DFT results

[r2SCAN+rVV10] sphene (TiCaSiO5) [C2/c]: E_form = -3.38 eV per atom; vs observed: TiCaSiO5 (titanite, P21/c): formation enthalpy -2598 kJ/mol
[DFT (r2SCAN)] ZrHfSb [I4/mmm]: E_form = -0.65 eV per atom
[DFT (r2SCAN)] Na8Si7O18 [R-3m]: E_form = -2.67 eV per atom
[r2SCAN+rVV10] Sc4As3Te [Cmmm]: E_form = -1.56 eV per atom
[optB86b-vdW] Ge3TeSe2 [P3m1]: E_form = -0.19 eV per atom
[DFT (PBEsol)] Sn3Ti5O [P63/mcm]: E_form = -0.94 eV per atom
[DFT (r2SCAN)] Hf3Sc2Ge4 [Pnma]: E_form = -0.82 eV per atom
[DFT (r2SCAN)] Ti3O4 [I4/mmm]: E_form = -3.02 eV per atom